TiMoC (space group R3m) / GGA-PBE (remark: doubtful: it includes the strain energy of another functional's geometry) / E_form -0.45 eV atom⁻¹
KNa2Sb (space group Fm-3m), at 6 GPa / GGA-PBEsol / lowest q = 0 optical phonon frequency ν_opt (minus sign if imaginary) 133.6 cm^-1 / κ_l,avg (300 K) 4.399 W/m·K / directionally averaged lattice thermal conductivity at room temperature without isotope scattering 4.418 W/m·K
ScInAl2N4 (space group P4mm), on the lattice of ScGaAl2N4 / GGA-PBE / theoretical bandgap 0.38 eV
ScGaN2 (space group R-3m) / TASK / hole effective mass m_h* harmonically averaged over directions 0.654 mₑ